Simulation summary

We ran SevenNet-0 (machine-learned potential) on NbTi2VS8 (niobium titanium vanadium sulfide) in P2/m and found that its bulk modulus is 43 GPa. When YScInN3 (yttrium scandium indium nitride) in Pm is calculated with MACE-MPA-0 (machine-learned potential), the bulk modulus is 158 GPa. When intermetallic Ti2MoPt in Fm-3m is calculated with PET-OMat-S (machine-learned potential), the bulk modulus is 187 GPa. When ordered Mg0.5Hg0.5S0.75Se0.25 in R3m is calculated with MACE-MPA-0 (machine-learned potential), the bulk modulus is 50 GPa. When As2CCa3Ti in P-6m2 is calculated with SevenNet-l3i5 (machine-learned potential) (remark: doubtful: it relaxed to a cell whose proportions differ from the given one's by over 8%), the bulk modulus is 65 GPa. We ran GGA-PBEsol on LaGe3 (lanthanum germanide) in Pm-3m and found that its bulk modulus is 78 GPa. We ran GGA-PBE on RuCo3Si8 (ruthenium cobalt silicide) in Cmmm and found that its bulk modulus is 176 GPa. We ran MACE-MPA-0+D3(BJ) (machine-learned potential) on GaN (gallium nitride) and found that its bulk modulus is 162 GPa. As measured, GaN (P63mc) has a bulk modulus of 200 GPa.